With rev-vdW-DF2, we obtain for surface-bound CH3CCC(CH3)O on aluminum-terminated RuAl(100) a ΔZPE of adsorption of 0.03 eV, a Bader charge on the adsorbate (net) of -1.65 e, a work function shift on adsorption at 1 adsorbate per 1.07 nm² of 0.28 eV and a largest harmonic frequency of the adsorbed species of 3026 1/cm. With rev-vdW-DF2, we obtain for AlH2(CH3) adsorbed on Al-terminated theta-CuAl2(001) a ΔZPE of adsorption of 0.08 eV, a work function shift on adsorption at 1 adsorbate per 1.46 nm² of -0.06 eV and a largest harmonic frequency of the adsorbed species of 3021 1/cm. Calculations on Rh(acac)(cod) adsorbed on Rh(111) (acac: acetylacetonate, cod: 1,5-cyclooctadiene) with rev-vdW-DF2 yield a ΔZPE of adsorption of -0.08 eV, a Bader charge on the adsorbate (net) of -0.35 e, a work function shift on adsorption at 1 adsorbate per 1.57 nm² of -1.26 eV and a largest harmonic frequency of the adsorbed species of 3028 1/cm. With rev-vdW-DF2, we obtain for BH2Cl on the (111) surface of molybdenum (remark: some starts fell apart, so it may be short-lived) a ΔZPE of adsorption of 0.01 eV, a Bader charge on the adsorbate (net) of -0.85 e, a work function shift on adsorption at 1 adsorbate per 1.2 nm² of 0.18 eV and a largest harmonic frequency of the adsorbed species of 2102 1/cm. With rev-vdW-DF2, we obtain for BH2N(C(CH3)(NCH3))(CH3)(ads) on Ru(0001) a ΔZPE of adsorption of -0.03 eV, a Bader charge on the adsorbate (net) of -0.55 e, a work function shift on adsorption at 1 adsorbate per 1.02 nm² of -1.37 eV and a largest harmonic frequency of the adsorbed species of 3039 1/cm. Calculations on surface-bound SiBrCl3 on silicon-terminated TaSi2(10-12) with rev-vdW-DF2 yield a ΔZPE of adsorption of 0.02 eV, a Bader charge on the adsorbate (net) of -0.04 e, a work function shift on adsorption at 1 adsorbate per 1.53 nm² of -0.10 eV and a largest harmonic frequency of the adsorbed species of 589 1/cm. With rev-vdW-DF2, we obtain for AlH2(acac) adsorbed on Ni(111) (acac: acetylacetonate) (remark: a bond is so stretched that an adsorbate may be little more than its pieces; a pose with a barely broken bond is lower; some starts fell apart, so it may be short-lived) a ΔZPE of adsorption of -0.07 eV, a Bader charge on the adsorbate (net) of 0.19 e, a work function shift on adsorption at 1 adsorbate per 0.85 nm² of -1.18 eV and a largest harmonic frequency of the adsorbed species of 3042 1/cm. With rev-vdW-DF2, we obtain for Al(C2H5)2F adsorbed at the Al-terminated γ-TiAl(110) surface a ΔZPE of adsorption of 0 eV, a Bader charge on the adsorbate (net) of -0.94 e, a work function shift on adsorption at 1 adsorbate per 1.37 nm² of -0.06 eV and a largest harmonic frequency of the adsorbed species of 2999 1/cm. Calculations on Al(C2H5)2F on the Al/Co-terminated (110) surface of CoAl with rev-vdW-DF2 (remark: some starts fell apart, so it may be short-lived) yield a ΔZPE of adsorption of 0.01 eV, a Bader charge on the adsorbate (net) of -0.07 e, a work function shift on adsorption at 1 adsorbate per 0.91 nm² of -0.36 eV and a largest harmonic frequency of the adsorbed species of 2981 1/cm. Calculations on CH3I on β-Mo2N(001) with both Mo and N atoms in the terminating layer with rev-vdW-DF2 yield a ΔZPE of adsorption of -0.02 eV, a Bader charge on the adsorbate (net) of -0.15 e, a work function shift on adsorption at 1 adsorbate per 1.08 nm² of -0.40 eV and a largest harmonic frequency of the adsorbed species of 3110 1/cm. Calculations on Al(CH3CH(CH2)CH3)2I/Al3Ta(110) (Al-terminated) with rev-vdW-DF2 (remark: some starts fell apart, so it may be short-lived) yield a ΔZPE of adsorption of 0 eV, a Bader charge on the adsorbate (net) of -0.77 e, a work function shift on adsorption at 1 adsorbate per 1.86 nm² of -0.04 eV and a largest harmonic frequency of the adsorbed species of 3001 1/cm. With rev-vdW-DF2, we obtain for atomic F adsorbed on Al/Ir-terminated IrAl(110) a ΔZPE of adsorption of 0.05 eV, a Bader charge on the adsorbate (net) of -0.88 e, a work function shift on adsorption at 1 adsorbate per 1.02 nm² of 0.53 eV and a largest harmonic frequency of the adsorbed species of 566 1/cm. With rev-vdW-DF2, we obtain for Hacac adsorbed on Si-terminated IrSi(011) (axes b < a < c) (Hacac: acetylacetone (enol)) a ΔZPE of adsorption of 0.04 eV, a Bader charge on the adsorbate (net) of -0.89 e, a work function shift on adsorption at 1 adsorbate per 1.57 nm² of -0.59 eV and a largest harmonic frequency of the adsorbed species of 3059 1/cm. With rev-vdW-DF2, we obtain for C2H2 on the (0001) surface of cobalt a ΔZPE of adsorption of 0.05 eV, a Bader charge on the adsorbate (net) of -0.72 e, a work function shift on adsorption at 1 adsorbate per 0.85 nm² of -0.48 eV and a largest harmonic frequency of the adsorbed species of 2985 1/cm. With rev-vdW-DF2, we obtain for WOBr on the (110) surface of tungsten a ΔZPE of adsorption of 0.04 eV, a Bader charge on the adsorbate (net) of -0.84 e, a work function shift on adsorption at 1 adsorbate per 1.14 nm² of -0.18 eV and a largest harmonic frequency of the adsorbed species of 665 1/cm. Calculations on SiCl2 on the Si/Ti-terminated C54 TiSi2(131) surface (a < b < c setting) with rev-vdW-DF2 (remark: some starts fell apart, so it may be short-lived) yield a ΔZPE of adsorption of 0.04 eV, a Bader charge on the adsorbate (net) of -0.78 e, a work function shift on adsorption at 1 adsorbate per 1.11 nm² of 0.32 eV and a largest harmonic frequency of the adsorbed species of 378 1/cm. With rev-vdW-DF2, we obtain for ScI3 adsorbed on Sc/Si-terminated ScSi(010) (axes c < a < b) a ΔZPE of adsorption of 0.02 eV, a Bader charge on the adsorbate (net) of -0.69 e, a work function shift on adsorption at 1 adsorbate per 1.16 nm² of 0.75 eV and a largest harmonic frequency of the adsorbed species of 243 1/cm. Calculations on WF5* on Si-terminated t-WSi2(112) with rev-vdW-DF2 (remark: some starts fell apart, so it may be short-lived) yield a ΔZPE of adsorption of 0.03 eV, a Bader charge on the adsorbate (net) of -0.94 e, a work function shift on adsorption at 1 adsorbate per 1.24 nm² of 0.85 eV and a largest harmonic frequency of the adsorbed species of 635 1/cm. With rev-vdW-DF2, we obtain for surface-bound F atom on Si-terminated Mo3Si(110) a ΔZPE of adsorption of 0.05 eV, a Bader charge on the adsorbate (net) of -0.88 e, a work function shift on adsorption at 1 adsorbate per 1.35 nm² of 0.25 eV and a largest harmonic frequency of the adsorbed species of 590 1/cm. Calculations on N2 adsorbed on Ir(111) with rev-vdW-DF2 yield a ΔZPE of adsorption of 0.07 eV, a Bader charge on the adsorbate (net) of -0.17 e, a work function shift on adsorption at 1 adsorbate per 1.03 nm² of -0.07 eV and a largest harmonic frequency of the adsorbed species of 2157 1/cm. With rev-vdW-DF2, we obtain for HF adsorbed on Al/Rh-terminated RhAl(110) a ΔZPE of adsorption of 0.02 eV, a Bader charge on the adsorbate (net) of -0.11 e, a work function shift on adsorption at 1 adsorbate per 1.01 nm² of 0.62 eV and a largest harmonic frequency of the adsorbed species of 3462 1/cm. Calculations on CH3N(CH3)CH2CHCH2 adsorbed on Ni/Si-terminated NiSi(111) with rev-vdW-DF2 yield a ΔZPE of adsorption of 0.1 eV, a Bader charge on the adsorbate (net) of -1.18 e, a work function shift on adsorption at 1 adsorbate per 1.16 nm² of -1.22 eV and a largest harmonic frequency of the adsorbed species of 3042 1/cm. Calculations on MoOBr3* on Si-terminated t-MoSi2(112) with rev-vdW-DF2 (remark: some starts fell apart, so it may be short-lived) yield a ΔZPE of adsorption of 0.02 eV, a Bader charge on the adsorbate (net) of -2.47 e, a work function shift on adsorption at 1 adsorbate per 1.24 nm² of 0.38 eV and a largest harmonic frequency of the adsorbed species of 554 1/cm. Calculations on CH3C(CH2)NH2 adsorbed on Cu(111) with rev-vdW-DF2 yield a ΔZPE of adsorption of 0.03 eV, a Bader charge on the adsorbate (net) of 0.15 e, a work function shift on adsorption at 1 adsorbate per 0.9 nm² of -1.06 eV and a largest harmonic frequency of the adsorbed species of 3521 1/cm. Calculations on Si3H8 adsorbed on Ni-terminated δ-Ni2Si(100) (axes b < a < c) with rev-vdW-DF2 (remark: an adsorbate has partly split) yield a ΔZPE of adsorption of -0.04 eV, a Bader charge on the adsorbate (net) of 0.21 e, a work function shift on adsorption at 1 adsorbate per 1.05 nm² of 0.01 eV and a largest harmonic frequency of the adsorbed species of 2119 1/cm. Calculations on CH3C(CH2)CH3 adsorbed on Al-terminated Al3Ti(110) with rev-vdW-DF2 yield a ΔZPE of adsorption of 0.01 eV, a Bader charge on the adsorbate (net) of -0.07 e, a work function shift on adsorption at 1 adsorbate per 1.4 nm² of -0.46 eV and a largest harmonic frequency of the adsorbed species of 3119 1/cm. Calculations on surface-bound Si3H8 on silicon-terminated NiSi2(111) with rev-vdW-DF2 yield a ΔZPE of adsorption of 0.02 eV, a Bader charge on the adsorbate (net) of -0.06 e, a work function shift on adsorption at 1 adsorbate per 1.15 nm² of -0.05 eV and a largest harmonic frequency of the adsorbed species of 2147 1/cm. Calculations on NH2CH2CH2NH2 on the Al/Ni-terminated (110) surface of NiAl with rev-vdW-DF2 yield a ΔZPE of adsorption of 0.1 eV, a Bader charge on the adsorbate (net) of -0.15 e, a work function shift on adsorption at 1 adsorbate per 0.94 nm² of -1.86 eV and a largest harmonic frequency of the adsorbed species of 3339 1/cm. With rev-vdW-DF2, we obtain for surface-bound CH3CH2CH2CH3 on silicon-terminated CoSi2(111) a ΔZPE of adsorption of 0.01 eV, a Bader charge on the adsorbate (net) of -0.05 e, a work function shift on adsorption at 1 adsorbate per 1.12 nm² of -0.11 eV and a largest harmonic frequency of the adsorbed species of 3001 1/cm. With rev-vdW-DF2, we obtain for HCl adsorbate on Ru/Si-terminated RuSi(110) in the CsCl structure a ΔZPE of adsorption of 0.03 eV, a Bader charge on the adsorbate (net) of 0.03 e, a work function shift on adsorption at 1 adsorbate per 0.97 nm² of -0.38 eV and a largest harmonic frequency of the adsorbed species of 2640 1/cm.